DFT results

CoNi2PdSi8 [Cm, monoclinic] by PET-OMat-S (machine-learned potential) -> ΔH_f -0.35 eV atom⁻¹
Cs2N2TeZn3 [P6/mmm, hexagonal] by PBE -> ΔH_f -0.17 eV atom⁻¹